We ran transition-state theory on optB88-vdW//r2SCAN+rVV10 on the reaction [C4H11NSi]H* + RuO4 → [C4H11NSi]ORuO2(OH)* at a full inhibitor layer of bis(dimethylamino)dimethylsilane (bound by SiMe2(NMe2)2 + H* → SiC4H12N* + C2H7N; 0.7 per nm²) on SiOCH model surface of methylated a-SiO2 (2.8 Si-CH3/nm², 1.4 OH/nm²) (in-plane cell area 1.45 nm², pressure of the gas 10 Pa) (remark: not checked against measurements; one patch of a glass that a learned potential made; the slab may have a lower form; with estimated vibrations) and found that its activation energy for reaction out of the adsorbed state from the Arrhenius equation at 250 °C is 0.20 eV, its log10 k_fwd (k_fwd in s⁻¹, adsorbed reactant) at 250 °C is 10.5, its log10 of the reverse rate constant in s⁻¹ at 250 °C is 5.4 and its log10 of the site-normalised forward rate (s⁻¹) at 250 °C, reverse step neglected is 3.9.